Simulation summary

We ran ωB97M-V/C-PCM//B3LYP-D4 on the aqueous cleavage of the Si-O bond of Si(CH3)3-OSi(OH)3 (a cluster model of a silylated oxide or low-k film) by water (helped by NH4⁺) (3 further explicit waters, etchant at 1 mol/L, direct path with no adduct) (remark: this method missed its lab check; the change with temperature is unreliable) and found that its log10 of the pseudo-first-order Eyring rate constant per bond in s⁻¹ at 80 °C and 1 mol/L etchant is -9.1.
We ran LC-ωPBE-D3(BJ)/SMD//B3LYP-D4 on the breaking of the Hf-O bond by aqueous F⁻ in hafnium silicate modeled as the cluster Hf(OH)3-OSi(OH)3 (3 further explicit waters, etchant at 1 mol/L, a path on which the metal first binds the new group) (remark: this method missed its lab check; the change with temperature is unreliable; the metal has fewer neighbors than in many solids, so may react far more easily than its film; the metal may hold too few waters; ωB97M-V's barriers on metals are below measured ones; forms with a further bridge, which can be much lower, were left out) and found that its log10 of the pseudo-first-order Eyring rate constant per bond in s⁻¹ at 80 °C and 1 mol/L etchant is 5.3.
When aqueous Si-Ge oxidation by CH3CO3H (SiGe cluster model: Si(GeH3)(OH)2-GeH3) (3 further explicit waters, etchant at 1 mol/L, multistep oxidation) is calculated with PBE0-D3(BJ)/SMD//B3LYP-D4 (remark: this method missed its lab check; the change with temperature is unreliable; ωB97M-V's barriers for Ge and SiGe are far above those from measured etch rates), the log10 of the pseudo-first-order Eyring rate constant per bond in s⁻¹ at 80 °C and 1 mol/L etchant is 1.0.
When the aqueous oxidation of the Ge-Si bond of Ge(SiH3)(OH)2-SiH3 (a cluster model of SiGe) by Cl2 (3 further explicit waters, etchant at 1 mol/L, one-step oxidation) is calculated with ωB97M-V/C-PCM//B3LYP-D4 (remark: this method missed its lab check; the change with temperature is unreliable; ωB97M-V's barriers for Ge and SiGe are far above those from measured etch rates), the log10 of the pseudo-first-order Eyring rate constant per bond in s⁻¹ at 80 °C and 1 mol/L etchant is -0.7.
When the aqueous cleavage of the Si-Si bond of SiH2-SiH2 in the ring SiH2(SiH2)3 (a cluster model of amorphous silicon) by HF2⁻ (3 further explicit waters, etchant at 1 mol/L, associative path) is calculated with DLPNO-CCSD(T)/CBS//B3LYP-D4 plus ωB97M-V/SMD solvation (remark: this method missed its lab check; the change with temperature is unreliable), the log10 of the pseudo-first-order Eyring rate constant per bond in s⁻¹ at 80 °C and 1 mol/L etchant is 2.1.
We ran r2SCAN-D4/SMD//B3LYP-D4 on the oxidation of the Si-Si linkage in Si(SiH3)F2-SiH3 (a molecular model of silicon) in aqueous media with HOCl as the oxidant (3 further explicit waters, etchant at 1 mol/L, multistep oxidation) (remark: this method missed its lab check; the change with temperature is unreliable) and found that its log10 of the pseudo-first-order Eyring rate constant per bond in s⁻¹ at 80 °C and 1 mol/L etchant is 7.9.
We ran r2SCAN-D4/SMD//B3LYP-D4 on the aqueous-phase Ge-H cleavage reaction between HF and the GeH(SiH3)2-H cluster representing SiGe (3 further explicit waters, etchant at 1 mol/L, direct path with no adduct) (remark: this method missed its lab check; the change with temperature is unreliable; ωB97M-V's barriers for Ge and SiGe are far above those from measured etch rates) and found that its log10 of the pseudo-first-order Eyring rate constant per bond in s⁻¹ at 80 °C and 1 mol/L etchant is -7.9.
When the aqueous Si–Ge oxidation reaction between H2SO5 and the Si(GeH3)(OH)2–GeH3 molecular cluster model of SiGe (3 further explicit waters, etchant at 1 mol/L, its parts already together, one-step oxidation) is calculated with LC-ωPBE-D3(BJ)/SMD//B3LYP-D4 (remark: this method missed its lab check; the change with temperature is unreliable; a structure keeps a stray imaginary mode; ωB97M-V's barriers for Ge and SiGe are far above those from measured etch rates), the base-10 logarithm of the per-bond Eyring rate in s⁻¹ at 80 °C and a pre-associated etchant concentration of 1 mol L⁻¹ is -5.0 and the base-10 logarithm of the per-bond Eyring rate in s⁻¹ at 130 °C and a pre-associated etchant concentration of 1 mol L⁻¹ is -4.0.
When the aqueous oxidation of the Ge-Si bond of Ge(SiH3)(OH)2-SiH3 (a cluster model of SiGe) by H2O2 with F⁻ (3 further explicit waters, etchant at 1 mol/L, its parts already together, multistep oxidation) is calculated with LC-ωPBE-D3(BJ)/SMD//B3LYP-D4 (remark: this method missed its lab check; the change with temperature is unreliable; ωB97M-V's barriers for Ge and SiGe are far above those from measured etch rates), the base-10 logarithm of the per-bond Eyring rate in s⁻¹ at 80 °C and a pre-associated etchant concentration of 1 mol L⁻¹ is -4.7.
When HF attack on the germanium model cluster GeH2(OH)-GeH3 with Ge–Ge bond rupture in aqueous solution (3 further explicit waters, etchant at 1 mol/L, associative path) is calculated with LC-ωPBE-D3(BJ)/SMD//B3LYP-D4 (remark: this method missed its lab check; the change with temperature is unreliable; ωB97M-V's barriers for Ge and SiGe are far above those from measured etch rates), the log10 of the pseudo-first-order Eyring rate constant per bond in s⁻¹ at 80 °C and 1 mol/L etchant is -12.0.
When the aqueous cleavage of the Si-Ge bond of Si(GeH3)F2-GeH3 (a cluster model of SiGe) by water (3 further explicit waters, in pure water, associative path) is calculated with r2SCAN-D4/SMD//B3LYP-D4 (remark: this method missed its lab check; the change with temperature is unreliable; ωB97M-V's barriers for Ge and SiGe are far above those from measured etch rates), the log10(k_Eyring/s⁻¹) per bond at 80 °C in pure water is 3.2 and the log10(k_Eyring/s⁻¹) per bond at 160 °C in pure water is 3.5.
When aqueous Ge-Si scission with HF as the etching species (GeH(OH)2-SiH3 cluster for SiGe) (3 further explicit waters, etchant at 1 mol/L, associative path) is calculated with ωB97M-V/C-PCM//B3LYP-D4 (remark: this method missed its lab check; the change with temperature is unreliable; ωB97M-V's barriers for Ge and SiGe are far above those from measured etch rates), the log10 of the pseudo-first-order Eyring rate constant per bond in s⁻¹ at 80 °C and 1 mol/L etchant is -13.3.
When HF attack on the germanium model cluster Ge(OH)3-GeH3 with Ge–Ge bond rupture in aqueous solution (3 further explicit waters, etchant at 1 mol/L, associative path) is calculated with r2SCAN-D4/SMD//B3LYP-D4 (remark: this method missed its lab check; the change with temperature is unreliable; ωB97M-V's barriers for Ge and SiGe are far above those from measured etch rates), the log10 of the pseudo-first-order Eyring rate constant per bond in s⁻¹ at 80 °C and 1 mol/L etchant is -10.2.
When F⁻-mediated Si–N bond scission in aqueous solution at a SiF-NH vertex of the Si4(NH)6 cage (silicon nitride cluster model, H on the other vertices) (3 further explicit waters, etchant at 1 mol/L, associative path) is calculated with LC-ωPBE-D3(BJ)/SMD//B3LYP-D4 (remark: this method missed its lab check; the change with temperature is unreliable; ωB97M-V's Si-N barriers are far below those from measured etch rates), the log10 of the pseudo-first-order Eyring rate constant per bond in s⁻¹ at 80 °C and 1 mol/L etchant is 2.0.
When the aqueous cleavage of the Si-N bond of Si(NH2)3-NHCH3 (a cluster model of SiCN) by HF (3 further explicit waters, etchant at 1 mol/L, associative path) is calculated with LC-ωPBE-D3(BJ)/SMD//B3LYP-D4 (remark: this method missed its lab check; the change with temperature is unreliable; ωB97M-V's Si-N barriers are far below those from measured etch rates), the log10 of the pseudo-first-order Eyring rate constant per bond in s⁻¹ at 80 °C and 1 mol/L etchant is 8.3.
When aqueous Si-Ge scission with HF as the etching species (SiH(SiH3)2-GeH3 cluster for SiGe) (3 further explicit waters, etchant at 1 mol/L, associative path) is calculated with ωB97M-V/C-PCM//B3LYP-D4 (remark: this method missed its lab check; the change with temperature is unreliable; ωB97M-V's barriers for Ge and SiGe are far above those from measured etch rates), the log10 of the pseudo-first-order Eyring rate constant per bond in s⁻¹ at 80 °C and 1 mol/L etchant is -6.8.